Calculated properties

1. hexagonal SnGe (P6$_{3}$mc), neutral antisite Sn on the Ge sublattice (SnGe), supercell of 36 atoms: vdW-DF-cx density of states within about 0.4 eV of the Fermi level 0.060 states/eV per atom
2. cubic Cu$_{2}$Nb (Fd-3m): PBE density of states within about 0.4 eV of the Fermi level 1.266 states/eV per atom
3. trigonal Ta$_{5}$ZrC$_{6}$ (P-3m1), N-for-C substitution (NC) (site 1 of 3), 1 in every 24 substituted: r²SCAN density of states within about 0.4 eV of the Fermi level 0.286 states/eV per atom
4. ThCr2Si2-type Ir$_{2}$YSi$_{2}$, Sn-for-Si substitution (SnSi), 1 in every 10 substituted: r²SCAN+SOC density of states within about 0.4 eV of the Fermi level 0.301 states/eV per atom
5. orthorhombic Mo$_{3}$WN$_{4}$ (Fmm2): PBEsol density of states within about 0.4 eV of the Fermi level 0.527 states/eV per atom
6. Ta2NbCN2 (P1), Sb substituting for Nb, 1 in 6: PBE density of states within about 0.4 eV of the Fermi level 0.276 states/eV per atom
7. orthorhombic ReMo$_{3}$S$_{8}$ (Pmm2): PBEsol density of states within about 0.4 eV of the Fermi level 0.237 states/eV per atom
8. theta-TaN: r²SCAN density of states within about 0.4 eV of the Fermi level 0.038 states/eV per atom
9. orthorhombic WNbCN (Pmm2), Bi-for-W substitution (BiW), doped with 25% bismuth: PW91 density of states within about 0.4 eV of the Fermi level 0.267 states/eV per atom
10. tetragonal TcCo (P4/mmm): WC density of states within about 0.4 eV of the Fermi level 1.208 states/eV per atom, energy of mixing from Tc and Co in the Fm-3m structure 6.904 meV/atom, Drude plasma energy (mean over directions) 7.043 eV, Drude plasma energy (in the basal plane) 7.430 eV, Drude plasma energy (along c) 6.199 eV, resistivity times mean free path, ρλ (mean over directions) 4.811 10⁻¹⁶ Ω m²
11. rhombohedral Sn$_{2}$InAgLi$_{4}$ (R-3m), Hg-for-Ag substitution (HgAg), 1 in every 4 substituted: PBE density of states within about 0.4 eV of the Fermi level 0.269 states/eV per atom
12. monoclinic W$_{2}$Ta$_{4}$CN$_{5}$ (Pm), S-for-N substitution (SN) (site 5 of 5), 1 in every 10 substituted: PBEsol density of states within about 0.4 eV of the Fermi level 0.318 states/eV per atom
13. rhombohedral GeSi$_{7}$ (R3): r²SCAN+rVV10 density of states within about 0.4 eV of the Fermi level 0.085 states/eV per atom
14. NaCu4S3O (P3m1): WC density of states within about 0.4 eV of the Fermi level 0.288 states/eV per atom
15. hcp Ni (P6$_{3}$/mmc), substitutional Cu atom (CuNi), doped with 6.25% copper: PBEsol density of states within about 0.4 eV of the Fermi level 1.586 states/eV per atom, spin polarisation near the Fermi level -66.86 %, net spin moment of the cell 9.057 μB, largest spin moment on one atom 0.659 μB
16. monoclinic Pt$_{2}$Sn$_{2}$S$_{2}$SbSe$_{5}$ (Cm), near configuration: LDA density of states within about 0.4 eV of the Fermi level 0.365 states/eV per atom
17. orthorhombic WMoSi$_{2}$O$_{8}$ (Immm): PBE density of states within about 0.4 eV of the Fermi level 0.252 states/eV per atom, spin polarisation near the Fermi level 3.37 %, largest spin moment on one atom 0.549 μB
18. trigonal TiSSe (P3m1), neutral Se self-interstitial (Se$_{\mathrm{i}}$), supercell of 27 atoms: PBE+D3(BJ) density of states within about 0.4 eV of the Fermi level 0.409 states/eV per atom
19. cubic BiPtTe (P2$_{1}$3), W-for-Bi substitution (WBi), doped with 12.5% tungsten: r²SCAN density of states within about 0.4 eV of the Fermi level 0.456 states/eV per atom
20. monoclinic Al$_{3}$Cu$_{5}$ (C2/m), Fe-for-Cu substitution (FeCu) (next to 2 Al and 10 Cu), 1 in every 15 substituted: PBEsol density of states within about 0.4 eV of the Fermi level 0.382 states/eV per atom, spin polarisation near the Fermi level -19.04 %, net spin moment of the cell 2.497 μB, largest spin moment on one atom 2.375 μB
21. trigonal CuAl$_{2}$ (P-3m1), neutral Cu self-interstitial (Cu$_{\mathrm{i}}$), biaxially strained by +2% in the (0001) plane ({111} in cubic notation), cell of 27 atoms: PBE (remark: doubtful) density of states within about 0.4 eV of the Fermi level 0.298 states/eV per atom
22. rhombohedral In$_{4}$Te$_{3}$ (R-3m), neutral O interstitial defect (O$_{\mathrm{i}}$), supercell of 28 atoms: r²SCAN density of states within about 0.4 eV of the Fermi level 0.390 states/eV per atom
23. hexagonal Nb$_{5}$C$_{2}$N$_{3}$ (P-6m2), Ti-for-Nb substitution (TiNb) (next to 3 C and 3 N), doped with 20% titanium: LDA density of states within about 0.4 eV of the Fermi level 0.482 states/eV per atom, net spin moment of the cell 0.006 μB, largest spin moment on one atom 0.003 μB
24. rhombohedral ZrHfCN (R3m), O-for-N substitution (ON), 1 in every 7 substituted: PBE density of states within about 0.4 eV of the Fermi level 0.240 states/eV per atom
25. tetragonal MoGeSi (I4mm), neutral C interstitial defect (C$_{\mathrm{i}}$), supercell of 27 atoms: PW91 density of states within about 0.4 eV of the Fermi level 0.241 states/eV per atom
26. tetragonal CuO (P4$_{2}$/mmc), neutral vacancy on the O sublattice (VO), supercell of 32 atoms: MS2 density of states within about 0.4 eV of the Fermi level 0.554 states/eV per atom
27. monoclinic Hf$_{5}$C$_{2}$N$_{3}$ (C2/m): PBEsol density of states within about 0.4 eV of the Fermi level 0.234 states/eV per atom
28. AuGaTe2 (P3m1): PBE density of states within about 0.4 eV of the Fermi level 0.335 states/eV per atom, shear modulus (Hill average) 10.03 GPa, Young's modulus (Hill average) 27.84 GPa, elastic constant C11 59.23 GPa, elastic constant C12 45.99 GPa, elastic constant C13 22.26 GPa
29. trigonal WTaC (P3m1): MS2 density of states within about 0.4 eV of the Fermi level 0.344 states/eV per atom
30. trigonal Ta$_{3}$Cr$_{2}$VC$_{6}$ (P3): LDA density of states within about 0.4 eV of the Fermi level 0.465 states/eV per atom, energy of mixing from VTaC2 and CrTaC2 in the P-6 structure -12.75 meV/atom
31. monoclinic Ge$_{2}$Si$_{5}$C (Pm), neutral vacancy on the C sublattice (VC), supercell of 32 atoms: PBE density of states within about 0.4 eV of the Fermi level 0.170 states/eV per atom
32. rhombohedral V$_{3}$W$_{2}$NbC$_{3}$ (R3): TPSS density of states within about 0.4 eV of the Fermi level 0.479 states/eV per atom, energy of mixing from NbVC and WVC in the P3m1 structure -8.020 meV/atom